## adsorbed Rh(C2H4)(acac) on the rhodium (100) surface, acac: acetylacetonate
rev-vdW-DF2 results
remark: this method missed its lab check
E_form using solid Rh and CH4, H2O and H2 gases as references: 5.21 eV